DFT results

r2SCAN+rVV10+SOC gives ScIn2N3 (Immm, no. 71) a direction-averaged hole mass mh (harmonic mean) of 0.451 mₑ.